reaction AlH(CH3)2* → Al(CH3)2* + H* on Al-terminated RuAl(100) precovered with 1.9 dmbd per nm², 1.61 nm² cell, dmbd: 2,3-dimethylbutadiene / rev-vdW-DF2 / length of the breaking Al-H bond in the transition state: 2.17 Å / magnitude of the imaginary vibrational wavenumber at the saddle point, slab kept rigid: 1024 cm^-1 / transition-state net Bader charge of the adsorbate: -0.37 e / zero-point energy correction to the forward activation energy: -0.09 eV
reaction AlH3(N(CH3)3)* → AlH2(N(CH3)3)* + H* on Al-terminated Al3Ti(110) precovered with 7.1 Br per nm², in-plane cell area 1.4 nm² / rev-vdW-DF2 (remark: the layer has a lower arrangement that the search missed; the surface itself rearranges; the layer rearranges into a higher form than its reference, and a lower one may exist; the search may have missed a lower arrangement of the layer; may include a further rebuilding of the surface) / length of the breaking Al-H bond in the transition state: 2.25 Å / magnitude of the imaginary vibrational wavenumber at the saddle point, slab kept rigid: 434 cm^-1 / transition-state net Bader charge of the adsorbate: -0.97 e / zero-point energy correction to the forward activation energy: -0.08 eV